formula & space group & case & theory & remark & axial ⁹¹Zr hyperfine coupling b (A∥ = a + 2b) [MHz] \\
\hline
ordered Hf$_{0.5}$Zr$_{0.5}$O$_{2}$ & Pc & W$_\text{Hf}$ center, polar orthorhombic phase, Hf and Zr in alternate (001) planes, charge -2, spin 1, about C1 symmetry, nucleus: Zr with 7 O at 2.04 to 2.27 Å, 3.42 Å from the atom with the most spin & PBEsol on HSE06 geometries & hardly checked against measurements for such a metal; this charge is never the stable one; the isotropic part lacks core polarization & 0.53 \\
monoclinic zirconium(IV) oxide & - & Mg$_\text{Zr}$-H$_\text{i}$, charge 0, spin 1/2, about C1 symmetry, nucleus: Zr with 7 O at 2.05 to 2.31 Å, 2.12 Å from the atom with the most spin & HSE06 & this charge is never the stable one; the isotropic part lacks core polarization & 0.49 \\
zirconium(IV) silicate & I4$_{1}$/amd & La$_\text{Zr}$ center, charge 0, spin 1/2, about C1 symmetry, nucleus: Zr with 8 O at 2.05 to 2.31 Å, 2.11 Å from the atom with the most spin & r2SCAN on HSE06 geometries & the defect's images may have set the spin's place; the isotropic part lacks core polarization; in a test radical the isotropic part was over 25% off the all-electron value & 0.42 \\
wurtzite AlN & P63mc & Ti on Al's site next to Zr on Al's site, charge -1, spin 1/2, about Cs symmetry, nucleus: Zr with 5 N at 2.09 to 2.59 Å, part of the defect and with the most spin & HSE06 & hardly checked against measurements for such a metal; the ground state is unsure; the orbital term is left out, and may be large; the isotropic part lacks core polarization & 5.74 \\